Calculated properties

| Compound | Space group | Theory | Remark | Energy of mixing from Zn3Al2Se6 and Cd3Al2Se6 in the R3 structure [meV/atom] |
|---|---|---|---|---|
| Zn2CdAl2Se6 | P1 | DFT-LDA | doubtful: it includes the strain energy of another functional's geometry | 0.892 |